{"formula": "first transition state in the aqueous cleavage of the Si-O bond of Si(NH2)3-OSiH3 (a cluster model of silicon oxynitride) by OH⁻ with N(CH3)4⁺", "case": "3 further explicit waters, etchant at 1 mol/L, its parts already together, associative path; at this point: Si-O forms and H transfer", "xc": "ωB97M-V/SMD//B3LYP-D4", "WBI of the Si–O bond to the leaving group": 0.62, "IAO-derived charge of the silicon center [e]": 1.75, "IAO-derived partial atomic charge on the O being displaced [e]": -1.03, "Wiberg bond index of the forming Si–O bond": 0.21}
{"formula": "the first transition state in the aqueous cleavage of the Si-O bond of Si(CH3)2-O in the ring Si(CH3)2O(SiH2O) (a cluster model of a low-k organosilicate) by water (helped by H3PO4)", "case": "3 further explicit waters, etchant at 1 mol/L, associative path; at this point: Si-O forms", "xc": "ωB97M-V/SMD//B3LYP-D4", "WBI of the Si–O bond to the leaving group": 0.63, "IAO-derived charge of the silicon center [e]": 1.69, "IAO-derived partial atomic charge on the O being displaced [e]": -0.98, "Wiberg bond index of the forming Si–O bond": 0.04}
{"formula": "first intermediate in the aqueous cleavage of the Si-O bond of SiF3-OHf(OH)3 (a cluster model of a silicate of Hf) by F⁻", "case": "3 further explicit waters, etchant at 1 mol/L, associative path; at this point: adduct", "xc": "ωB97M-V/SMD//B3LYP-D4", "WBI of the Si–O bond to the leaving group": 0.79, "IAO-derived charge of the silicon center [e]": 2.01, "IAO-derived partial atomic charge on the O being displaced [e]": -0.98}
{"formula": "second transition state in the aqueous cleavage of the Si-O bond of Si(OH)3-OH by water (helped by NH3)", "case": "3 further explicit waters, etchant at 1 mol/L, associative path; at this point: H transfer", "xc": "ωB97M-V/SMD//B3LYP-D4", "WBI of the Si–O bond to the leaving group": 0.60, "IAO-derived charge of the silicon center [e]": 1.87, "IAO-derived partial atomic charge on the O being displaced [e]": -0.96}
{"formula": "first TS of the aqueous SiF3-OSi(OH)3 + HF reaction (Si-O bond breaking, cluster model of SiO2)", "case": "no further explicit waters, etchant at 1 mol/L, associative path; at this point: Si-F forms and H transfer", "xc": "ωB97M-V/SMD//B3LYP-D4", "WBI of the Si–O bond to the leaving group": 0.58, "IAO-derived charge of the silicon center [e]": 2.12, "IAO-derived partial atomic charge on the O being displaced [e]": -0.92, "Wiberg bond index of the forming Si–F bond": 0.31}
{"formula": "first intermediate in the cleavage of the Si–O bond of the SiO2 cluster model Si(OSiH3)F2-OSiH3 by HF2⁻ in water", "case": "2 further explicit waters, etchant at 1 mol/L, associative path; at this point: adduct", "xc": "ωB97M-V/SMD//B3LYP-D4", "WBI of the Si–O bond to the leaving group": 0.66, "IAO-derived charge of the silicon center [e]": 1.99, "IAO-derived partial atomic charge on the O being displaced [e]": -1.01}
{"formula": "second intermediate in the aqueous cleavage of the Si-O bond of Si(OH)F2-OSiH3 (a cluster model of SiO2) by water", "case": "6 further explicit waters, in pure water, associative path; at this point: adduct", "xc": "ωB97M-V/SMD//B3LYP-D4", "WBI of the Si–O bond to the leaving group": 0.69, "IAO-derived charge of the silicon center [e]": 1.95, "IAO-derived partial atomic charge on the O being displaced [e]": -1.02}
{"formula": "second transition state in the aqueous cleavage of the Si-O bond of Si(GeH3)3-OH (a cluster model of SiGe) by OH⁻", "case": "3 further explicit waters, etchant at 1 mol/L, associative path; at this point: Si-O breaks and H transfer", "xc": "ωB97M-V/SMD//B3LYP-D4", "WBI of the Si–O bond to the leaving group": 0.12, "IAO-derived charge of the silicon center [e]": 0.70, "IAO-derived partial atomic charge on the O being displaced [e]": -0.92}